First-principles data

[r2SCAN+rVV10] Gd2S3 (I-42d): ΔEf = -2.37 eV per atom
[r2SCAN+D3] (NHCl2)(Cl2) (C2/m, #12): ΔEf = 0.02 eV per atom
[DFT-PBE] Lu2NiOs3 (R-3m, #166): ΔEf = -0.38 eV per atom
[DFT-r2SCAN] Zr3Te3SeS (R-3m, #166): ΔEf = -1.33 eV per atom
[r2SCAN+D4] Y2Bi3O6I3 (Fmm2, #42): ΔEf = -1.96 eV per atom
[DFT-PBE] BaTa2O6 (P-62c, #190): ΔEf = -2.85 eV per atom
[r2SCAN+U] LiCu9Fe10O20 (P2/m, #10): ΔEf = -1.31 eV per atom
[r2SCAN+rVV10] LaAcS3 (Pnma, #62): ΔEf = -2.55 eV per atom